DFT results

* LuYO2Br2 (Pmma): DD-r²SCANH with spin-orbit coupling lowest direct band-to-band transition energy minus band gap in DD-r2SCANH 0.00 eV
* NaCuO₂ (sodium cuprate(III)) (Cmcm, #63), face: (0 1 0): a learned potential, on slabs that it relaxed and DFT didn't area-weighted surface energy of the Wulff shape (MLIP-relaxed slabs, no DFT relaxation) 0.73 J m⁻², area fraction of the dominant facet family in the Wulff shape (MLIP-relaxed slabs, no DFT relaxation) 72 %, flatness of the Wulff polyhedron based on surface slabs relaxed only with a machine-learned force field 1.54, Wulff shape elongation (MLIP-relaxed slabs, no DFT relaxation) 1.76, sphericity Ψ of the Wulff construction from slabs optimized with a machine-learned interatomic potential and not with DFT 0.78, area fraction of {010} facets in the Wulff shape (MLIP-relaxed slabs, no DFT relaxation) 0.0 %